Simulation summary

DFT-LDA gives a neutral S vacancy (6-fold site) in Zr5P2S4 [R-3m] (33-atom cell, from the pure elements) (remark: doubtful: it includes the strain energy of another functional's geometry) a defect formation energy of 5.1 eV. rVV10 predicts that a neutral Al vacancy (site 1 of 3) in GaAlSb2 [Pmm2] (24-atom cell, from the pure elements) (remark: doubtful: it includes the strain energy of another functional's geometry) has a defect formation energy of 1.7 eV. r²SCAN predicts that V_Mg[0] (site 2 of 2) in Hf2Mg3N6Ta [C2/m] (36-atom simulation cell, with respect to the elemental phases) has a defect formation energy of 2.0 eV. GGA-PBEsol predicts that a neutral Co-on-Rh antisite in NbRhCo4 [F-43m] (24-atom cell, from the pure elements) has a defect formation energy of 0.6 eV. r²SCAN predicts that B_i[0] in GeNiP3 [Cc] (30-atom simulation cell, with respect to the elemental phases) has a defect formation energy of 2.2 eV. GGA-PBEsol predicts that V_Ba[0] (13-fold site) in Al4Ba7Ge9 [Fmm2] (40-atom simulation cell, with respect to the elemental phases) has a defect formation energy of 2.6 eV. GGA-PBEsol predicts that Ta_V[0] (site 3 of 3) in C2TaV [P4mm] (48-atom simulation cell, with respect to the elemental phases) has a defect formation energy of -0.4 eV. HSE predicts that V_In[0] (next to 3 In and 6 Ni) in In3Ni5RhSn3 [Pmm2] (24-atom simulation cell, with respect to the elemental phases) (remark: doubtful: it includes the strain energy of another functional's geometry) has a defect formation energy of 2.1 eV. GGA-PBEsol predicts that a neutral vanadium-on-magnesium antisite defect in In2MgO6V [R3] (40-atom simulation cell, with respect to the elemental phases) has a defect formation energy of 1.3 eV. PET-OMat-S+D3(BJ) (machine-learned potential) predicts that a neutral Mg vacancy in MgZnSiO4 [Pmc21] (28-atom cell, from the pure elements) has a defect formation energy of 7.2 eV. GGA-PBEsol gives Zn_Fe[0] in AlFe2Zn [P4/mmm] (32-atom simulation cell, with respect to the elemental phases) a defect formation energy of 0.3 eV. r²SCAN gives V_Pt[0] in Cu3Pt4W [C2/m] (32-atom simulation cell, with respect to the elemental phases) a defect formation energy of 2.3 eV. r²SCAN predicts that V_Ga[0] (site 1 of 5) in AlAsGa5N5 [Cm] (36-atom simulation cell, with respect to the elemental phases) has a defect formation energy of 1.1 eV. PET-MAD-S 1.6 (machine-learned potential) predicts that V_Ta[0] in NbS8TaW2 [P-6m2] (48-atom simulation cell, with respect to the elemental phases) (remark: doubtful: it includes the strain energy of another functional's geometry) has a defect formation energy of 5.6 eV. HSE gives a neutral Hf-on-Sb antisite in Hf6VSb2 [P31m] (27-atom cell, from the pure elements) (remark: doubtful: it includes the strain energy of another functional's geometry) a defect formation energy of 3.4 eV. r²SCAN predicts that V_Sb[0] (site 1 of 4) in Al4Ga3P3Sb4 [Cm] (42-atom simulation cell, with respect to the elemental phases) (remark: doubtful: it includes the strain energy of another functional's geometry) has a defect formation energy of 3.3 eV. OFR2 gives V_Hf[0] in HfNbNiSi2 [C2/m] (30-atom simulation cell, with respect to the elemental phases) (remark: doubtful: it includes the strain energy of another functional's geometry) a defect formation energy of 3.5 eV. GGA-PBEsol gives a neutral He interstitial in Hf4GePN2 [P-6m2] (32-atom cell, from the pure elements) a defect formation energy of 2.9 eV. r2SCAN+rVV10 predicts that V_Cu[0] in CuRh3Y2 [R-3m] (24-atom simulation cell, with respect to the elemental phases) has a defect formation energy of 2.0 eV. DFT-LDA gives V_O[0] (site 1 of 3) in a sheet of N2O6Pd (36-atom simulation cell, with respect to the elemental phases) (remark: doubtful: it includes the strain energy of another functional's geometry) a defect formation energy of 1.3 eV. MACE-MPA-0 (machine-learned potential) predicts that Te_Cd[0] in CdMg2Te4Zn [R3m] (32-atom simulation cell, with respect to the elemental phases) has a defect formation energy of 2.1 eV. r²SCAN predicts that Ge_Sn[0] (next to 4 C) in C4Ge2Si3Sn3 [Cm] (36-atom simulation cell, with respect to the elemental phases) has a defect formation energy of 0.9 eV. r2SCAN+rVV10 gives a neutral Mg vacancy (next to 4 S) in Mg3Cd3S5Te [Cm] (36-atom cell, from the pure elements) a defect formation energy of 6.0 eV. r2SCAN+rVV10 gives V_In[0] (site 2 of 2) in Au12CuIn3 [P4/mmm] (32-atom simulation cell, with respect to the elemental phases) a defect formation energy of 0.9 eV.